- ScInO3 (Pna21): BLYP electron effective mass 0.40 m₀
- ZnAlSbTe (R3m): r2SCAN electron effective mass 0.14 m₀
- Cu2NiSiO4 (P2/m): vdW-DF-cx electron effective mass 1.68 m₀
- Ga5PSb4 (Imm2): r2SCAN electron effective mass 0.04 m₀
- Y2InSbO7 (Ama2): LDA electron effective mass 0.36 m₀
- Na2BF5 (I41/amd): r2SCAN electron effective mass 0.64 m₀
- CdHgZnSe3 (Pmm2): r2SCAN electron effective mass 0.06 m₀
- Rb2P3N3 (Fmmm): PBEsol (remark: doubtful: the gap is so narrow that the bands may be inverted) electron effective mass 0.15 m₀
- ScInNb2O8 (P2): mBJ (remark: doubtful) electron effective mass 2.56 m₀
- BaSrSb2O4Cl2 (Amm2): r2SCAN+D3(BJ)-ATM electron effective mass 0.77 m₀
- Zn5Tl2S8 (I-4m2): PBEsol electron effective mass 0.12 m₀
- Na2ZrBr6 (Fm-3m): PBEsol (remark: doubtful) electron effective mass 1.14 m₀